Calculations on tetragonal LaFeSi3 (I4mm) with anisotropic Eliashberg theory in r2SCAN yield an anisotropic Migdal–Eliashberg critical temperature T_c (r²SCAN, SOC-corrected where applicable) of 0.2 K.

With anisotropic Eliashberg theory in r2SCAN, we obtain for V4C2P (Cmcm) (spin-orbit: if heavy) an anisotropic Migdal–Eliashberg critical temperature T_c (r²SCAN, SOC-corrected where applicable) of 4.4 K.

With anisotropic Eliashberg theory in r2SCAN, we obtain for hexagonal ScS (P63/mmc) an anisotropic Migdal–Eliashberg critical temperature T_c (r²SCAN, SOC-corrected where applicable) of 0.0 K.

With anisotropic Eliashberg theory in r2SCAN, we obtain for hexagonal Ca2Rh3In (P63/mmc) (spin-orbit: if heavy) an anisotropic Migdal–Eliashberg critical temperature T_c (r²SCAN, SOC-corrected where applicable) of 0.2 K.

Calculations on Zn3InO4 (I-42m) (spin-orbit: if heavy) with anisotropic Eliashberg theory in r2SCAN yield an anisotropic Migdal–Eliashberg critical temperature T_c (r²SCAN, SOC-corrected where applicable) of 1.3 K.

Calculations on rock-salt TiC (spin-orbit: if heavy) with anisotropic Eliashberg theory in r2SCAN yield an anisotropic Migdal–Eliashberg critical temperature T_c (r²SCAN, SOC-corrected where applicable) of 0.0 K.

Calculations on tetragonal ordered YSe0.75S0.25 (P4/mmm) (spin-orbit: if heavy) with anisotropic Eliashberg theory in r2SCAN yield an anisotropic Migdal–Eliashberg critical temperature T_c (r²SCAN, SOC-corrected where applicable) of 6.7 K.

Calculations on Nb4CN2 (Cmmm) (spin-orbit: if heavy) with anisotropic Eliashberg theory in r2SCAN yield an anisotropic Migdal–Eliashberg critical temperature T_c (r²SCAN, SOC-corrected where applicable) of 11.3 K.

Calculations on tetragonal BaLa5In2 (P4/mmm) (spin-orbit: if heavy) with anisotropic Eliashberg theory in r2SCAN yield an anisotropic Migdal–Eliashberg critical temperature T_c (r²SCAN, SOC-corrected where applicable) of 11.1 K.

Calculations on antiperovskite Ni3InN (spin-orbit: if heavy) with anisotropic Eliashberg theory in r2SCAN yield an anisotropic Migdal–Eliashberg critical temperature T_c (r²SCAN, SOC-corrected where applicable) of 0.0 K.

Calculations on orthorhombic Nb19Ge5 (Pmmm) (spin-orbit: if heavy) with anisotropic Eliashberg theory in r2SCAN yield an anisotropic Migdal–Eliashberg critical temperature T_c (r²SCAN, SOC-corrected where applicable) of 22.0 K.

Calculations on monoclinic In5S7 (C2/m) with anisotropic Eliashberg theory in r2SCAN yield an anisotropic Migdal–Eliashberg critical temperature T_c (r²SCAN, SOC-corrected where applicable) of 0.0 K.